Computed values

Crystal, Space group, Method, G-modulus [GPa], E-modulus [GPa]
orthorhombic MnNiZn, "Cmcm, orthorhombic", DFT (r2SCAN), 66, 170